First-principles data

r2SCAN meta-GGA predicts that O-site Br (Br(O)) in zircon-type HfSiO4 (sublattice concentration 1/24) has a total spin magnetic moment of the cell of 1 μ_B and a largest local spin magnetic moment μ_spin of 0.241 μ_B.